DFT results

Formula, System, Functional, Remark, Result
"a-InGaZnO4 (low density, 5.24 g/cc)", "O atom (bonded to 1 In, 1 Ga and 1 Zn at 1.79 to 2.15 Å), pristine, quenched model 6", r²SCAN, such values missed their lab check; a learned potential made the glass, nuclear quadrupole coupling constant C_Q of ¹⁷O 3.96 MHz; quadrupolar asymmetry parameter η_Q 0.57
non-crystalline SiO2 with 4.1 surface OH groups per square nanometer, "reaction O-[C3H9Si]* + SiH(NMe2)3 → O-SiH(NMe2)2* + [C3H9Si]NMe2 (SiH(NMe2)3 = tris(dimethylamino)silane) at a full inhibitor layer of (dimethylamino)trimethylsilane (bound by SiMe3(NMe2) + H* → SiC3H9* + C2H7N; 2.8 per nm²), less one molecule per cell,, supercell area 1.45 nm², p_gas = 10 Pa", transition-state theory on r²SCAN+rVV10, not checked against measurements; one patch of a glass that a learned potential made; the slab has a lower form; with estimated vibrations, "log10 of the net turnover frequency in s⁻¹ at 150 °C, neglecting competing reactions -24.0; log10 of the net turnover frequency in s⁻¹ at 250 °C, neglecting competing reactions -20.0; log10 of the net turnover frequency in s⁻¹ at 350 °C, neglecting competing reactions -17.2"